DFT results

DFT-PBEsol predicts that interstitial O in a stack of orthorhombic Hf0.5Zr0.5O2 between W(001) electrodes with 6.0 more O per nm² (1.9 angstrom from the electrode's outer atomic plane at interface no. 1, 7.5×10¹³ per square centimetre) (remark: one site in one model; the defect moves or rebonds away from this site) has a number of electrons the electrode gains from the defect, from Bader analysis of -0.97 and a q_B(O), the net Bader charge of -1.22 e.

DFT-r2SCAN gives N on O's site in a stack of amorphous SiO₂ between TaN(001) electrodes with 4.0 more O per nm² (2.3 Å from the outermost atomic plane of the electrode at interface 1, coordinated by 1 Si and 1 Ta, 8.0×10¹³ cm⁻²) (remark: one site in one model) a number of electrons the electrode gains from the defect, from Bader analysis of -0.23, a shortest bond distance from the N atom, to a neighboring Si of 1.69 Å and a q_B(N), the net Bader charge of -1.68 e.

LAK predicts that an O vacancy in a stack of amorphous Ta2O5 between TiN(001) electrodes with 5.2 more O per nm² (4.2 Å from the electrode's outer plane at interface 2, in the amorphous Ta2O5, at a site bonded to 2 Ta, 8.6×10¹³ per cm²) (remark: one site in one model; only metastable here) has a number of electrons the electrode gains from the defect, from Bader analysis of 0.00.

LAK gives V_O in TiN(001)/a-SiO₂/TiN(001) with 1.7 additional O/nm² (in a-SiO₂, 3.9 Å from the outermost atomic plane of the electrode at interface 1, coordinated by 2 Si, 8.6×10¹³ cm⁻²) (remark: one site in one model) a number of electrons the electrode gains from the defect, from Bader analysis of 0.03.

DFT-HSE06 predicts that N_O in orthorhombic Hf₀.₅Zr₀.₅O₂ between TiN(111) electrodes with 5.6 extra O per nm² (1.3 Å from the outermost atomic plane of the electrode at interface 2, coordinated by 3 Ti and 1 Zr, 6.3×10¹³ cm⁻²) (remark: one site in one model; run without spin) has a number of electrons the electrode gains from the defect, from Bader analysis of -0.35 and a q_B(N), the net Bader charge of -1.77 e.

DFT-r2SCAN predicts that C substituting for O in a stack of amorphous Al₂O₃ sandwiched between Mo(110) electrodes, with 6.2 nm⁻² of excess O (0.9 Å from the outermost atomic plane of the electrode at interface 1, coordinated by 1 Al and 3 Mo, 8.9×10¹³ cm⁻²) (remark: one site in one model; the defect moves or rebonds away from this site; includes another atom's leaving its site) has a number of electrons the electrode gains from the defect, from Bader analysis of -0.37, a shortest bond distance from the C atom, to a neighboring Al of 1.88 Å and a q_B(C), the net Bader charge of -1.82 e.

DFT-r2SCAN gives H in place of O in a stack of (010) monoclinic HfO₂ between (001) TiN electrodes (1.8 Å from the outermost atomic plane of the electrode at interface 1, coordinated by 3 Hf and 1 Ti, 9.4×10¹³ cm⁻²) (remark: one site in one model) a number of electrons the electrode gains from the defect, from Bader analysis of 0.46, a shortest bond distance from the H atom, to a neighboring Ti of 1.92 Å and a q_B(H), the net Bader charge of -0.62 e.

DFT-HSE06 gives interstitial O in a stack of monoclinic HfO2(010) between W(110) electrodes (1.7 Å from the electrode's outer plane at interface 1, 9.4×10¹³ per cm²) (remark: one site in one model) a number of electrons the electrode gains from the defect, from Bader analysis of -0.98 and a q_B(O), the net Bader charge of -1.35 e.

DFT-PBEsol predicts that Cl on O's site in a stack of amorphous SiO2 between Ru(0001) electrodes with 1.1 more O per nm² (2.1 Å from the electrode's outer plane at interface 1, at a site bonded to 1 Ru + 1 Si, 10.5×10¹³ per cm²) (remark: one site in one model; the defect moves or rebonds away from this site) has a number of electrons the electrode gains from the defect, from Bader analysis of 0.17 and a q_B(Cl), the net Bader charge of -0.41 e.

DFT-PBEsol predicts that an O vacancy in a stack of monoclinic HfO₂(001) sandwiched between TaC(001) electrodes (2.1 Å from the outermost atomic plane of the electrode at interface 1, coordinated by 2 Hf and 1 Ta, 7.5×10¹³ cm⁻²) (remark: one site in one model; includes another atom's leaving its site) has a number of electrons the electrode gains from the defect, from Bader analysis of 0.62.

DFT-HSE06 predicts that N_O in the TaN(001)/a-HfO₂/TaN(001) stack (2.1 Å from the outermost atomic plane of the electrode at interface 1, coordinated by 3 Hf and 1 Ta, 8.0×10¹³ cm⁻²) (remark: one site in one model) has a number of electrons the electrode gains from the defect, from Bader analysis of -0.38 and a q_B(N), the net Bader charge of -1.77 e.

DFT-HSE06 gives a V_O defect in the TaN(001)–a-Al₂O₃–TaN(001) sandwich (in a-Al₂O₃, 3.9 Å from the outermost atomic plane of the electrode at interface 1, coordinated by 4 Al, 8.0×10¹³ cm⁻²) (remark: one site in one model; includes another atom's leaving its site) a number of electrons the electrode gains from the defect, from Bader analysis of 0.00 and a shortest cross-vacancy Al-Al distance of 2.86 Å.

DFT-r2SCAN predicts that Y replacing Zr in the TiN(001)/m-ZrO₂(010)/TiN(001) stack with 5.5 additional O per square nanometre (at interface 1, 2.9 Å from the electrode's outer plane, bonded to 7 O, 9.2×10¹³ per cm²) (remark: one site in one model) has a number of electrons the electrode gains from the defect, from Bader analysis of -0.39, a shortest bond distance from the Y atom, to a neighboring O of 2.14 Å and a q_B(Y), the net Bader charge of 2.25 e.

LAK gives interstitial O in a stack of amorphous HfO2 between Pt(111) electrodes (1.7 Å from the electrode's outer plane at interface 1, 9.9×10¹³ per cm²) (remark: one site in one model; the defect moves or rebonds away from this site; run without spin) a number of electrons the electrode gains from the defect, from Bader analysis of -0.95 and a q_B(O), the net Bader charge of -1.23 e.

LAK predicts that La on Hf's site in a stack of amorphous HfO2 between Ru(0001) electrodes (2.6 Å from the electrode's outer plane at interface 1, at a site bonded to 5 O + 3 Ru, 10.5×10¹³ per cm²) (remark: one site in one model) has a number of electrons the electrode gains from the defect, from Bader analysis of -0.38 and a q_B(La), the net Bader charge of 2.04 e.

LAK predicts that H_O in the Ti₃AlC(001)–m-HfO₂(001)–Ti₃AlC(001) capacitor stack (1.6 Å from the outermost atomic plane of the electrode at interface 1, coordinated by 2 Hf and 1 Ti, 7.5×10¹³ cm⁻²) (remark: one site in one model) has a number of electrons the electrode gains from the defect, from Bader analysis of -0.15 and a q_B(H), the net Bader charge of -0.81 e.

LAK gives C substituting for O in a stack of amorphous SiO₂ sandwiched between Mo(110) electrodes, with 1.8 nm⁻² of excess O (1.4 Å from the outermost atomic plane of the electrode at interface 1, coordinated by 2 Mo and 1 Si, 8.9×10¹³ cm⁻²) (remark: one site in one model) a number of electrons the electrode gains from the defect, from Bader analysis of -0.44 and a q_B(C), the net Bader charge of -1.94 e.

DFT-r2SCAN gives N on O's site in a stack of amorphous HfO2 and amorphous SiO2 between TiN(001) electrodes with 1.7 more O per nm² (10.5 Å from the electrode's outer plane at interface 1 (with the amorphous HfO2) and 1.7 Å from the boundary between the oxides, in the amorphous HfO2, at a site bonded to 3 Hf, 8.6×10¹³ per cm²) (remark: one site in one model) a number of electrons the electrode gains from the defect, from Bader analysis of -0.51, a q_B(N), the net Bader charge of -1.73 e and a shortest bond distance from the N atom, to a neighboring Hf of 2.05 Å.

DFT-r2SCAN predicts that H substituting for O in a Mo(110)/monoclinic HfO₂(010)/Mo(110) stack (1.8 Å from the outermost atomic plane of the electrode at interface 1, coordinated by 2 Hf and 2 Mo, 9.4×10¹³ cm⁻²) (remark: one site in one model; the defect moves or rebonds away from this site) has a number of electrons the electrode gains from the defect, from Bader analysis of 0.50, a shortest bond distance from the H atom, to a neighboring Mo of 1.79 Å and a q_B(H), the net Bader charge of -0.62 e.

DFT-HSE06 predicts that H on O's site in a stack of amorphous Al2O3 between Ru(0001) electrodes (1.1 Å from the electrode's outer plane at interface 1, at a site bonded to 2 Al + 1 Ru, 10.5×10¹³ per cm²) (remark: one site in one model; the defect moves or rebonds away from this site; run without spin) has a number of electrons the electrode gains from the defect, from Bader analysis of 0.93 and a q_B(H), the net Bader charge of -0.30 e.

DFT-r2SCAN predicts that Y on Al's site in a stack of amorphous Al2O3 between TiN(001) electrodes with 5.2 more O per nm² (3.6 Å from the electrode's outer plane at interface 1, in the amorphous Al2O3, at a site bonded to 1 N + 5 O, 8.6×10¹³ per cm²) (remark: one site in one model; the defect moves or rebonds away from this site) has a number of electrons the electrode gains from the defect, from Bader analysis of -0.14, a shortest bond distance from the Y atom, to a neighboring O of 2.2 Å and a q_B(Y), the net Bader charge of 2.29 e.

DFT-r2SCAN gives F substituting for O in a stack of amorphous SiO₂ sandwiched between W(110) electrodes, with 1.8 nm⁻² of excess O (3.0 Å from the outermost atomic plane of the electrode at interface 1, coordinated by 1 Si and 2 W, 8.8×10¹³ cm⁻²) (remark: one site in one model; the defect moves or rebonds away from this site) a number of electrons the electrode gains from the defect, from Bader analysis of 0.56, a shortest bond distance from the F atom, to a neighboring Si of 1.58 Å and a q_B(F), the net Bader charge of -0.89 e.